Computed values

## MoRuP (P-62m)
r²SCAN results
formation energy per atom: -0.52 eV/atom

## Ti3CrPd12 intermetallic (P4/mmm)
r²SCAN results
formation energy per atom: -0.54 eV/atom

## ordered Mg0.5Cd0.5Se (Cm)
r2SCAN+rVV10 results
formation energy per atom: -1.09 eV/atom

## MoPd2Au intermetallic (P4/mmm)
r²SCAN results
formation energy per atom: -0.09 eV/atom

## TiNi5Zn2 (I4/mmm)
r²SCAN results
formation energy per atom: -0.33 eV/atom

## HfTiNbZn (P4mm)
r²SCAN results
formation energy per atom: -0.08 eV/atom

## ordered NaSr0.5Ca0.5Cl3 (R3)
r2SCAN+rVV10 results
formation energy per atom: -2.55 eV/atom

## Pb2Cu(OH)2Br3 (I41/acd)
r2SCAN+rVV10 results
formation energy per atom: -1.03 eV/atom

## silver copper platinum fluoride AgCuPtF6 (P42nm)
r2SCAN+U results
formation energy per atom: -1.46 eV/atom

## gallium chromium sulfide GaCr5S8 (Cm)
r²SCAN results
formation energy per atom: -0.94 eV/atom

## SrIrCu intermetallic (Imma)
r²SCAN results
formation energy per atom: -0.19 eV/atom

## thallium mercury indium chloride TlHgInCl2 (P21/m)
r2SCAN+rVV10 results
formation energy per atom: -0.81 eV/atom

## Ni3Rh2Ir2 (C2/m)
r²SCAN results
formation energy per atom: 0.02 eV/atom

## BaY2Ga6 intermetallic (P6/mmm)
r²SCAN results
formation energy per atom: -0.63 eV/atom

## Nb2FeGe2 (C2/m)
r²SCAN results
formation energy per atom: -0.27 eV/atom

## Y2AuZn4Ga3 intermetallic (P-4m2)
r²SCAN results
formation energy per atom: -0.52 eV/atom

## Tl2NpW3O12 (R-3m)
r²SCAN results
formation energy per atom: -2.30 eV/atom

## Y6Co2Al intermetallic (Immm)
r²SCAN results
formation energy per atom: -0.17 eV/atom

## K2TeF7 (C2/c)
r²SCAN results
formation energy per atom: -2.51 eV/atom

## MoMnAs (F-43m)
r²SCAN results
formation energy per atom: -0.10 eV/atom

## CaLaPt2Zn2 (P-3m1)
r²SCAN results
formation energy per atom: -0.88 eV/atom

## TiCoBi intermetallic (F-43m)
r²SCAN results
formation energy per atom: -0.27 eV/atom

## MgTiIrPt intermetallic (I-4m2)
r²SCAN results
formation energy per atom: -0.89 eV/atom

## AcIO4 (P21/c)
r²SCAN results
formation energy per atom: -1.83 eV/atom

## potassium sodium tungsten bromide KNaWBr6 (P-31c)
r2SCAN+U+rVV10 results
formation energy per atom: -1.14 eV/atom

## Ti2PdAu2 intermetallic (Cmcm)
r²SCAN results
formation energy per atom: -0.50 eV/atom

## sodium lead chloride Na4PbCl6 (Cmcm)
r²SCAN results
formation energy per atom: -1.90 eV/atom

## Y3MgAg3In2 (Amm2)
r²SCAN results
formation energy per atom: -0.44 eV/atom

## Ca3Cu2Sn3 intermetallic (Cmcm)
r²SCAN results
formation energy per atom: -0.55 eV/atom

## ordered Hf0.75Zr0.25Co (R-3m)
r²SCAN results
formation energy per atom: -0.39 eV/atom

## scandium thallium phosphide Sc2TlP (R-3m)
r²SCAN results
formation energy per atom: -1.03 eV/atom

## V3Cr7 intermetallic (C2/m)
r²SCAN results
formation energy per atom: 0.03 eV/atom